First-principles data

[HSE06 (partly with r2SCAN force constants) + T-matrix] bixbyite In₂O₃, Cu(In) center, neutral defect with 2 unpaired electrons at the In(S₆) site (remark: not checked against measurements; leaves out scattering by the defect's spin or reorientation): lowest resonant phonon-scattering frequency, sharp or broad, from the scattering phase shifts = 4.7 THz
[r2SCAN + T-matrix] beta-SiC, Pb(C) center, +3 charge state with 3 unpaired e⁻ (remark: not checked against measurements; the defect's scattering is probably a little low; a charged defect's resonance can depend on the cell's size; leaves out scattering by the defect's spin or reorientation): lowest resonant phonon-scattering frequency, sharp or broad, from the scattering phase shifts = 2.5 THz
[HSE06 (partly with r2SCAN force constants) + T-matrix] wurtzite AlN [P63mc], Ru on Al's site, charge +1 (remark: not checked against measurements; the defect's scattering is probably a little low; a charged defect's resonance can depend on the cell's size; from a small supercell, whose images affect the defect strongly): lowest resonant phonon-scattering frequency, sharp or broad, from the scattering phase shifts = 2.8 THz
[HSE06 (partly with r2SCAN force constants) + T-matrix] C [Fd-3m], V on C's site, charge +1, V relaxed off the site (remark: not checked against measurements; from a small supercell, whose images affect the defect strongly): lowest resonant phonon-scattering frequency, sharp or broad, from the scattering phase shifts = 9.2 THz
[r2SCAN + T-matrix] zinc-blende GeSi [F4̄3m], Sn(Si) center, ordered host, defect in charge state 0 (remark: not checked against measurements; the real, disordered material conducts heat much less well): lowest resonant phonon-scattering frequency, sharp or broad, from the scattering phase shifts = 2.3 THz
[HSE06 (partly with r2SCAN force constants) + T-matrix] GaN, Mo(Ga) center, in the q = +3 charge state (remark: not checked against measurements; the defect's scattering is probably a little low; a charged defect's resonance can depend on the cell's size; from a small supercell, whose images affect the defect strongly): lowest resonant phonon-scattering frequency, sharp or broad, from the scattering phase shifts = 6.8 THz
[HSE06 (partly with r2SCAN force constants) + T-matrix] ZnInGaO₄ [R3m], As(In) center, ordered structure, +2 charge state (remark: not checked against measurements; the defect's scattering is probably a little low; a charged defect's resonance can depend on the cell's size; the real, disordered material conducts heat much less well): lowest resonant phonon-scattering frequency, sharp or broad, from the scattering phase shifts = 2.6 THz
[HSE06 (partly with r2SCAN force constants) + T-matrix] rutile SnO2 [P42/mnm], Ni on Sn's site, neutral (remark: not checked against measurements): lowest resonant phonon-scattering frequency, sharp or broad, from the scattering phase shifts = 4.5 THz
[HSE06 (partly with r2SCAN force constants) + T-matrix] ZnO, Sb(Zn) center, in the q = +3 charge state (remark: not checked against measurements; the defect's scattering is probably a little low; a charged defect's resonance can depend on the cell's size; the change in the bonds probably reaches beyond the atoms calculated): lowest resonant phonon-scattering frequency, sharp or broad, from the scattering phase shifts = 2.1 THz
[r2SCAN + T-matrix] Si, Arᵢ center, electrically neutral (remark: not checked against measurements): lowest resonant phonon-scattering frequency, sharp or broad, from the scattering phase shifts = 7.5 THz
[r2SCAN + T-matrix] beta-Ga₂O₃, C(O) center, +4 charged defect at the triply coordinated O position with two Ga neighbors on tetrahedral sites, C shifts off-site during optimization, much like an interstitial next to a vacancy (remark: not checked against measurements; the defect's scattering is probably a little low; a charged defect's resonance can depend on the cell's size; rough, as a distortion around the defect is nearly unstable): lowest resonant phonon-scattering frequency, sharp or broad, from the scattering phase shifts = 2.0 THz